DFT results

When the reaction Ru(hfac)2(CO)2(g) + 5/3 O3(g) → Ru(s) + 2 CF3CHO(g) + 3 CF2O(g) + CO2(g) + 4 CO(g) (hfac: hexafluoroacetylacetonate) is calculated with ωB97M(2) with measured sublimation enthalpies (remark: the same calculation in ωB97M-V missed its lab check), the reaction enthalpy at 298 K is -9.38 eV.
When the reaction 5 TiCpCl3(g) + 23 SiH4(g) → Ti5Si3(s) + 5 cyclo[CH(SiH3)CHCHCHCH](g) + 15 SiH3Cl(g) + 16 H2(g) is calculated with ωB97M-V with measured sublimation enthalpies and rev-vdW-DF2's formation energy of the solid (remark: this method missed its lab check), the reaction enthalpy at 298 K is 1.41 eV.
We ran ωB97M(2) with measured sublimation enthalpies and rev-vdW-DF2's formation energy of the solid on the reaction 5 MoCl4(g) + 29/3 SiH3CH3(g) → Mo5Si3(s) + 20/3 SiCl3CH3(g) + 13 H2(g) + 3 CH4(g) (remark: the same calculation in ωB97M-V missed its lab check) and found that its reaction enthalpy at 298 K is -23.45 eV.